Simulation summary

With r2SCAN+rVV10, we obtain for the removal of one surface atom as H2O(g) on SiO2(101) (α-cristobalite, 4.9 single silanols per nm² as prepared) after adsorption of HF to a coverage of 2.5 per nm² (cell area 1.63 nm²) (remark: not checked against measurements; an upper bound) a removal energy (at the easiest site found, with any ligands taken from the surface) of 0.84 eV.
Calculations on gaseous SiH4 with PBE0-D3(BJ) yield a Si-H distance of 1.48 Å.